DFT results

GeSi (P4<sub>1</sub>22, no. 91), (001) surface, 9.7-Å-thick slab passivated with hydrogen / HISS / ionisation energy 5.5 eV
Al<sub>3</sub>As<sub>5</sub>BIn (R3m, no. 160), (11-20) surface, 7.9 Å thick film / DFT-HSE06 / ionisation energy 5.5 eV
RbO<sub>3</sub> (rubidium ozonide) (P2<sub>1</sub>/c, no. 14), (001) surface, 3.7 Å thick film / DFT-HSE06 / ionisation energy 4.5 eV
AlGa<sub>3</sub>InP<sub>5</sub> (Cm, no. 8), (010) surface, 5.9 Å thick film / DFT-r2SCAN / ionisation energy 5.7 eV
AsLa<sub>2</sub>Sb (P6<sub>3</sub>/mmc, no. 194), (11-20) surface, 4.4 Å thick film / HISS (remark: doubtful: this k-mesh is coarse for a metal) / ionisation energy 4.1 eV
Sb<sub>2</sub>Se<sub>6</sub>Sn<sub>3</sub> (P-31m, no. 162), (10-11) surface, 9.3 Å thick film / DFT-HSE06 (remark: doubtful: this k-mesh is coarse for a metal) / ionisation energy 4.3 eV
NaBGeO4 (I-4), (100) surface, 7.2 Å film / LAK / ionisation energy 5.3 eV
MgCd5Te6 (Cm), (010) surface, 20.6 Å film / DFT-HSE06 / ionisation energy 5.9 eV